Simulation summary

We ran DFT-PBEsol on V2MoCu in P4/mmm and found that its density of states within about 0.2 eV of the Fermi energy is 1.016 states/eV per atom, its ⟨vF⟩ is 2.877 10⁵ m/s, its GH is 83.15 GPa, its Young's modulus E in the Hill approximation is 220.8 GPa, its c11 is 315.7 GPa and its c12 is 129.5 GPa.

We ran PET-OMat-S (machine-learned potential) on cubic ZrNiCuZn intermetallic in F4̄3m, No. 216 and found that its polycrystalline longitudinal sound velocity is 4.604 km s⁻¹, its transverse wave speed cT in a polycrystalline solid is 1.819 km s⁻¹ and its Debye characteristic temperature from elastic data is 251.1 K.

When α-Al₄SiC₄ (uniaxial strain ∥ [11̄00]: +3%, transverse dimensions constant) is calculated with DFT-PBEsol, the lowest optical phonon frequency at Γ (imaginary shown as negative) is 80.22 cm^-1.

When tetragonal SnGeSi₄ in I4̄m2, No. 119 (shear strain of +2.4% between the [110] and [001] directions) is calculated with DFT-PBEsol (remark: without LO-TO splitting), the maximum zone-center phonon frequency (no LO-TO splitting) is 462 cm^-1.

When cubic cesium vanadium nitride (CsVN₂) in Fd3̄m, No. 227 is calculated with DFT-PBEsol (remark: doubtful: two programs disagree under PBEsol), the orientationally averaged electronic relative permittivity εr,∞ is 15.82 and the static refractive index n(0) averaged over directions is 3.978.

When cubic YbNi₄Au intermetallic in F4̄3m, No. 216 is calculated with BEEF-vdW (remark: 4f moments left out), the net spin moment is 0.24 μB/atom.

When tetragonal cadmium tin arsenide (CdSnAs₂) in P4̄m2, No. 115 ((001) plane strained biaxially by +2.4%) is calculated with DFT-r2SCAN, the εzz (z normal to the (001) plane) is -2.711 %.

When orthorhombic SO₂ in P2₁2₁2₁, No. 19 (shear strain of +1.5% between the [001] and [010] directions) is calculated with r2SCAN+D3(BJ), the energy difference ΔE with respect to the unstrained lattice is 0.109 meV per atom and the σ_shear is 0.134 GPa.

When monoclinic barium strontium vanadium oxide (BaSrV₂O₇) in C2, No. 5 is calculated with DFT-PBEsol (remark: doubtful), the effective mass of electrons is 2.47 m0.

We ran HISS on orthorhombic TiWPtAl₃ intermetallic in Amm2, No. 38 and found that its atomic volume is 14.9 Å³ per atom.

When trigonal TlSiO₃ in P3̄1m, No. 162 is calculated with DFT-HSE06, the calculated Eg^dir is 1.384 eV.

We ran PBEsol on HSE06 bands with spin–orbit coupling on chalcopyrite AgInS₂ ((001) plane strained biaxially by -4.5%) and found that its electron mobility averaged over all directions at 300 K is 540.4 cm² V⁻¹ s⁻¹, its electron mobility μn (avg. in strained plane, T = 300 K) is 538.2 cm² V⁻¹ s⁻¹, its cross-plane electron mobility (normal to the strained plane, 300 K) is 544.8 cm² V⁻¹ s⁻¹, its orientation-averaged mobility of holes at 300 K is 31.18 cm² V⁻¹ s⁻¹, its mean mobility of holes parallel to the strained plane at 300 K is 31.56 cm² V⁻¹ s⁻¹ and its μp normal to the strained plane at 300 K is 30.44 cm² V⁻¹ s⁻¹. Experimentally, AgInS2 (chalcopyrite, I-42d) has an electron mobility of 150 cm²/(V s) (4e+15 carriers per cm³, 298 K, n-type, annealed under minimum S or Se pressure).

We ran DFT-PBEsol on PbHg2S3 in Cc and found that its orientationally averaged electronic relative permittivity εr,∞ is 9.409 and its static refractive index n(0) averaged over directions is 3.067.

When SnPt2S4Se2 in P3m1 (+3% uniaxial strain along [1-100], other dimensions held) is calculated with optB88-vdW, the calculated E_gap is 0.33 eV.

When monoclinic Ag₂Al₂SSe₃ in C2, No. 5 is calculated with DFT-r2SCAN (remark: doubtful), the hole eff. mass (directional harmonic avg.) is 0.592 m0.

When monoclinic ordered CdI₁.₅Cl₁.₅ in C2, No. 5 is calculated with AM05 (remark: doubtful: it includes the strain energy of another functional's geometry), the formation enthalpy is -0.68 eV/atom.

When Hf3NbCN3 in Immm is calculated with DFT-PBEsol, the atomic volume is 11.4 Å³ per atom.

When SbAlPAs in R3m is calculated with DFT-PBEsol, the density of states within about 0.2 eV of the Fermi energy is 0.326 states/eV per atom.

We ran DFT-r2SCAN on Cu2In in C2/c (remark: without LO-TO splitting) and found that its maximum zone-center phonon frequency (no LO-TO splitting) is 207 cm^-1.

We ran DFT-r2SCAN on Pt5AlGa in P4/mmm and found that its formation enthalpy is -0.58 eV/atom.

When orthorhombic scandium iridium copper boride (ScIr₂CuB₂) in Cmmm, No. 65 is calculated with DFT-HSE06, the lowest optical phonon frequency at Γ (imaginary shown as negative) is 42.25 cm^-1.

We ran DFT-HSE06 on Rb2GeClBr3 in Immm and found that its lowest optical phonon frequency at Γ (imaginary shown as negative) is -134.6 cm^-1.

We ran vdW-DF-cx on orthorhombic BiAsS₃ in Pmn2₁, No. 31 (remark: doubtful: it includes the strain energy of another functional's geometry) and found that its formation enthalpy is -0.31 eV/atom.

When rhombohedral titanium tin carbide (Ti₂SnC) in R3m, No. 160 (same cell size and shape as Ti₂GaC) is calculated with HSE12s, the calculated E_gap is 0.00 eV.